Calculated properties

When Pb3Sr5 in I4/mcm, #140 is calculated with r2SCAN meta-GGA, the permittivity at 633 nm (ε1) is 12 and the permittivity at 633 nm (ε2) is 26.

When MnYC2 in P6_3/mmc, #194 is calculated with r2SCAN meta-GGA, the permittivity at 633 nm (ε1) is 5.4 and the permittivity at 633 nm (ε2) is 7.2.

We ran r2SCAN meta-GGA on Zn2RuY in P2_1/m, #11 and found that its permittivity at 633 nm (ε1) is -4.7 and its permittivity at 633 nm (ε2) is 20.

We ran r2SCAN+rVV10 on HgCu2GeTe2Se2 in C2, #5 and found that its permittivity at 633 nm (ε1) is 7.4 and its permittivity at 633 nm (ε2) is 7.6.

When FeTaP in Pnma, #62 is calculated with r2SCAN meta-GGA, the permittivity at 633 nm (ε1) is 8.2 and the permittivity at 633 nm (ε2) is 30.

When Al6W in Cmcm, #63 is calculated with r2SCAN meta-GGA, the permittivity at 633 nm (ε1) is 16 and the permittivity at 633 nm (ε2) is 27.

When Hf4N3 in C2/m, #12 is calculated with r2SCAN meta-GGA, the permittivity at 633 nm (ε1) is 2.3 and the permittivity at 633 nm (ε2) is 16.

When europium in Cmme, #67 is calculated with r2SCAN meta-GGA, the permittivity at 633 nm (ε1) is -5.6 and the permittivity at 633 nm (ε2) is 15.

We ran r2SCAN meta-GGA on Al2Ni6Y3 in Im-3m, #229 and found that its permittivity at 633 nm (ε1) is -14 and its permittivity at 633 nm (ε2) is 28.

We ran r2SCAN meta-GGA on In2Pd in Fddd, #70 and found that its permittivity at 633 nm (ε1) is -11 and its permittivity at 633 nm (ε2) is 19.

We ran r2SCAN+rVV10 on IrSnSe4 in C2/m, #12 and found that its permittivity at 633 nm (ε1) is 11 and its permittivity at 633 nm (ε2) is 3.3.

When Be2Mn in P6_3/mmc, #194 is calculated with r2SCAN meta-GGA, the permittivity at 633 nm (ε1) is 0.15 and the permittivity at 633 nm (ε2) is 20.

When AuRh2Zr2 in P4/mbm, #127 is calculated with r2SCAN meta-GGA, the permittivity at 633 nm (ε1) is 2.0 and the permittivity at 633 nm (ε2) is 17.

We ran r2SCAN meta-GGA on RuLaSiN in P4/nmm, #129 and found that its permittivity at 633 nm (ε1) is 7.7 and its permittivity at 633 nm (ε2) is 8.4.

We ran r2SCAN meta-GGA on RhFe2 in Cmcm, #63 and found that its permittivity at 633 nm (ε1) is 2.4 and its permittivity at 633 nm (ε2) is 24.

When Hg2Na3 in P4_2/mnm, #136 is calculated with r2SCAN meta-GGA, the permittivity at 633 nm (ε1) is -9.8 and the permittivity at 633 nm (ε2) is 5.7.

When Ga4PdNiMg2 in Amm2, #38 is calculated with r2SCAN meta-GGA, the permittivity at 633 nm (ε1) is -4.0 and the permittivity at 633 nm (ε2) is 14.

When GaRu5Zr2B2 in P4/mbm, #127 is calculated with r2SCAN meta-GGA, the permittivity at 633 nm (ε1) is 10 and the permittivity at 633 nm (ε2) is 20.

We ran r2SCAN meta-GGA on AuZnGa4 in P222 and found that its permittivity at 633 nm (ε1) is -36 and its permittivity at 633 nm (ε2) is 31.

When In2YbP2 in R-3m, #166 is calculated with r2SCAN meta-GGA, the permittivity at 633 nm (ε1) is 12 and the permittivity at 633 nm (ε2) is 3.7.

We ran r2SCAN meta-GGA on InCu2Pt5 in Pbam, #55 and found that its permittivity at 633 nm (ε1) is -14 and its permittivity at 633 nm (ε2) is 23.

We ran r2SCAN meta-GGA on filled skutterudite Os4PrSb12 and found that its permittivity at 633 nm (ε1) is 16 and its permittivity at 633 nm (ε2) is 17.

We ran r2SCAN meta-GGA on Sn2Pt4Ca in P4_2/mnm, #136 and found that its permittivity at 633 nm (ε1) is -4.2 and its permittivity at 633 nm (ε2) is 20.

When NiTa2Te5 in Cmcm, #63 is calculated with r2SCAN+rVV10, the permittivity at 633 nm (ε1) is 8.0 and the permittivity at 633 nm (ε2) is 12.